{"formula": "atokite (SnPd3)", "case": "substitutional As on the Sn site, 1-in-8 replacement", "xc": "HSE06 hybrid DFT", "remark": "doubtful: it includes the strain energy of another functional's geometry", "ΔE_sub [eV]": 1.45}